Simulation summary

According to r2SCAN+U, Bi2MnO6Ti (space group Pm, No. 6) has a magnetic moment of 0.00 μB per atom. At the DFT-r2SCAN level, CuMg3Y (space group I4mm, No. 107) shows an average Bader volume per Y atom of 19.9 Å3, an average Bader volume per Mg atom of 17.4 Å3 and an average Bader volume per Cu atom of 40.9 Å3. At the r2SCAN+rVV10 level, SSeSn4Te2 (space group P2/m, No. 10) shows a computed E_gap with SO coupling of 0.08 eV. At the r2SCAN+rVV10 level, La5Sb6Sr (space group C2/m, No. 12) shows a modulus of rigidity (G) of 25.0 GPa, a Young's modulus of 64.7 GPa, a lateral contraction ratio ν of 0.30, a ρ of 5.95 g/cm3, a bulk modulus B of 52.6 GPa and a universal anisotropy index A^U of 2.4. According to DFT-r2SCAN, Ag2Ca3F8 (space group P2/m, No. 10) has a mean atomic volume of 18.1 Å^3/atom. According to r2SCAN+rVV10, C12H12BrP (space group C2/m, No. 12) has a 11 component of the elastic stiffness tensor in Voigt notation of 20.9 GPa, a 12 component of the elastic stiffness tensor in Voigt notation of 9.6 GPa, a 13 component of the elastic stiffness tensor in Voigt notation of 6.8 GPa, a 22 component of the elastic stiffness tensor in Voigt notation of 19.4 GPa, a 23 component of the elastic stiffness tensor in Voigt notation of 6.8 GPa and a 33 component of the elastic stiffness tensor in Voigt notation of 16.5 GPa. At the DFT-r2SCAN level, Rh5Ru3 (space group Pmm2, No. 25) shows an occupation n_4d per Ru atom of 7.1, a centre of gravity of the occupied Ru 4d states with respect to the Fermi energy of -3.41 eV, an occupation n_4d per Rh atom of 8.1 and a centre of gravity of the occupied Rh 4d states with respect to the Fermi energy of -3.30 eV. According to DFT-r2SCAN, Hf3Ti3Sn (space group P63/m) has an occupation n_5d per Hf atom of 3.1, a centre of gravity of the occupied Hf 5d states with respect to the Fermi energy of -1.53 eV, an occupation n_3d per Ti atom of 2.9, a centre of gravity of the occupied Ti 3d states with respect to the Fermi energy of -1.11 eV, an occupation n_5s per Sn atom of 1.3 and a centre of gravity of the occupied Sn 5s states with respect to the Fermi energy of -8.32 eV. According to DFT-r2SCAN, CO3Ti8 (space group C2/m, No. 12) has a minimum Ti–C interatomic distance of 2.10 Å and a minimum Ti–O interatomic distance of 2.12 Å. At the r2SCAN+U level, MgMnO6V2 (space group Cm, No. 8) shows a 46 component of the elastic stiffness tensor in Voigt notation of 2.6 GPa. At the DFT-r2SCAN level, InIr2La2 (space group Immm, No. 71) shows an absorptive part of the interband relative permittivity at 0.5 eV of 60, an absorptive part of the interband relative permittivity at 0.75 eV of 39, an absorptive part of the interband relative permittivity at 1 eV of 31, an absorptive part of the interband relative permittivity at 1.25 eV of 26, an absorptive part of the interband relative permittivity at 1.5 eV of 19 and an absorptive part of the interband relative permittivity at 2 eV of 15. According to DFT-r2SCAN, Al6PtSr (space group P4/mmm, No. 123) has a heat of formation of -0.54 eV per atom.